bare CoSi2(111), ending in a Si-Co-Si trilayer, surface Co atom (bonded to 7 Si, and to O of the adsorbate; 0.5 Å below the adsorbate-free surface's top heavy atom) beside reacted CF3COOH (split into OH (on Co and Si) and C2F3O (on Co and Si)), coverage 0.91 per nm² by r2SCAN+rVV10 (remark: other products may be lower) → smallest bond length d(Co–Si) 2.30 Å, maximum Co–Si bond length 2.37 Å, surface–adsorbate Co–O bond length 2.14 Å